Simulation summary

We ran DFT-PBE on W at the Ta position in Ge6NbTa2 in C222, #21 (1 in 8) and found that its density of states within about 0.4 eV of the Fermi energy is 0.350 states/eV per atom. When Au at the Ag position (site 1 of 3) in Ag2CuSn in Pmm2, #25 (25% Au) is calculated with DFT-r2SCAN, the density of states within about 0.4 eV of the Fermi energy is 0.271 states/eV per atom. We ran DFT-PBE on CaF2-type NiSi2 and found that its density of states within about 0.4 eV of the Fermi energy is 0.293 states/eV per atom. We ran DFT-PBEsol on PbSi2CGe2 in Cm and found that its density of states within about 0.4 eV of the Fermi energy is 0.244 states/eV per atom.